First-principles data

formula, space group, system, functional, remark, result
Ge2SiN4, Cc, +3.38% shear strain between [010] and [001], r²SCAN, -, E_strained − E_unstrained 4.164 meV per atom; shearing stress 3.675 GPa
Sn4Ge2Se3Te3, P3m1, strained +6.75% in shear between [0001] and [11-20], GGA-PBEsol, -, E_strained − E_unstrained 15.25 meV per atom; shearing stress 2.752 GPa
SnPb3STe3, P4/mmm, under biaxial strain of +0.5% in the (001) plane, GGA-PBEsol, -, E_strained − E_unstrained 0.628 meV per atom; direction-averaged in-plane stress σip (positive for tension) 0.667 GPa
Sn3Ag12Sb, Pmm2, uniaxial strain ∥ [100]: -1.5%, GGA-PBEsol, -, E_strained − E_unstrained 1.219 meV per atom; uniaxial stress (tension positive) -1.455 GPa
ferroelectric orthorhombic hafnium oxide, -, under biaxial strain of +2.4% in the (010) plane, PET-OMat-S (machine-learned potential), -, E_strained − E_unstrained 13.35 meV per atom; direction-averaged in-plane stress σip (positive for tension) 6.393 GPa
Sn3Ge4Te7, C2/m, +3% biaxial strain in the (010) plane, r²SCAN, -, E_strained − E_unstrained 13.55 meV per atom; direction-averaged in-plane stress σip (positive for tension) 2.188 GPa
RbC8 (rubidium graphite), P6/mmm, under biaxial strain of +1% in the (0001) plane, PBE+D3, doubtful, E_strained − E_unstrained 5.280 meV per atom
VNbZnCdO7, P1, under biaxial strain of -3% in the (001) plane, CHGNet 0.3.0 (machine-learned potential), -, E_strained − E_unstrained 8.983 meV per atom; direction-averaged in-plane stress σip (positive for tension) -3.159 GPa
VTaIn2O8, Amm2, uniaxial strain ∥ [010]: +1.2%, GGA-PBEsol, -, E_strained − E_unstrained 0.795 meV per atom; uniaxial stress (tension positive) 1.537 GPa
10H-SiC, P3m1, +1% uniaxial strain along [1-100], PET-OMAD-S (machine-learned potential), -, E_strained − E_unstrained 1.422 meV per atom; uniaxial stress (tension positive) 4.388 GPa
enargite Cu3AsS4, -, "(001) in-plane biaxial strain of +1.6%, no out-of-plane cell relaxation", GGA-PBE, -, E_strained − E_unstrained 4.583 meV per atom; direction-averaged in-plane stress σip (positive for tension) 2.531 GPa
FeB-type TiSi, Pnma, +3% uniaxial strain along [100], PET-MAD-S 1.6 (machine-learned potential), -, E_strained − E_unstrained 7.027 meV per atom; uniaxial stress (tension positive) 5.099 GPa